* W₂Mo₅N₇ (P6̄m2, no. 187), (0001) plane strained biaxially by +3%, remaining dimensions unchanged: r2SCAN mean NN distance 2.207 Å, minimum first-shell coordination distance d_min of N 2.186 Å, longest N bond length in the first coordination shell 2.273 Å
* PbGeSTe (R3m, no. 160): PBEsol bulk modulus B 42 GPa
* CaH2O2 (P-3m1), +4.5% biaxial strain in the (0001) plane: HSE06 calculated lowest direct bandgap 5.550 eV
* GaAlNAs (P3m1, no. 156): MACE-MPA-0 (machine-learned potential) volume per atom 16.7 Å3/atom